First-principles data

Ba2MgSeO6 [Fm-3m]; revTPSS; median ħω of optical transitions 9.122 eV
Zr2WGe6 [C222]; PBEsol; bulk elastic modulus 143 GPa
zinc-blende SiGe [F-43m]; PBEsol; volume 21.5 A^3/atom
C4H3OsO4P [Cc]; HSE06+D3; density 2.886 g/cm^3; mean nearest-neighbor separation 1.287 Å; a-axis lattice constant 12.16 Å; length of lattice vector b 7.134 Å; cell length c 9.341 Å; ∠(a, c) of the conventional cell 107.3 °
CoNiAl2 [Pmma]; EAM (force field); volume 11.4 A^3/atom
Ca2ScCu4Ge3 [P-4m2]; PBEsol; E_f -0.41 eV/atom
ScGaF6 [R-3]; evGW@r²SCAN; calculated min. direct gap 13.06 eV
Mg2CdZn4O7 [R3m]; HSE06; calculated min. direct gap 2.031 eV
InBN2 [P3m1]; GW (G0W0 from r²SCAN); calculated min. direct gap 1.765 eV
KLuTe2 [P63/mmc]; r²SCAN+SOC; volume 34.5 A^3/atom
InGa3BAs5 [R3m], at 8 GPa; HSE03; calculated bandgap energy 0.00 eV
PbSi2Ge3 [C2221]; HSE06; calculated bandgap energy 0.58 eV
Li4CrFe3O8 [P2/m], -0.8% biaxial strain in the (001) plane; r2SCAN; largest Li–ligand distance in the first coordination shell 2.144 Å; strain along the (001) plane normal 0.421 %
LaPd4Si [Cmmm]; MACE-MPA-0 (machine-learned potential); volume 18.1 A^3/atom
Ti3TaC3 [Cmcm], +1.6% biaxial strain in the (010) plane; HSE06; electronic density of states near the Fermi level (within about 0.4 eV) 0.293 states/eV per atom; strain energy 9.190 meV atom⁻¹; average of the two in-plane principal stresses (tension taken as positive) 7.646 GPa
FeAl2B2 [P4/mbm]; HSE06; electronic density of states near the Fermi level (within about 0.2 eV) 0.224 states/eV per atom; spin polarization ratio near the Fermi energy -36.01 %; largest local magnetic moment (spin contribution) 1.782 μB